First-principles data

Si substituting for C close to the interface between SiO2 and 4H-SiC(1-100), in 4H-SiC, 2.1 Å from interface 2, site coordinated by 4 Si by r2SCAN (remark: one site in one model; one charge is only metastable; includes a wider rearrangement of the stack; its depth differs with its charge; the same calculation in HSE06 missed its lab check) → transition level above valence band of 4H-SiC (+3/+2) -0.43 eV